Simulation summary

Compound  Case  Functional  Remark  Final-state (screening) part of the Si 2p shift (relative to the same atom without the defect) [eV]
Si3N4/Si(001) stack  Si atom (bonded to 3 Si at 2.37 to 2.43 Å; 3.6 Å from the defect's centre; 9.3 Å into the Si from the other interface) at a Si vacancy (charge -2; 9.3 Å into the Si from the interface) in a stack  PBEsol ΔSCF on HSE06 geometries  atoms' shifts narrowly missed their lab check; one small model of the interface; the frozen core made Si's shifts 12% too large in test molecules  -0.21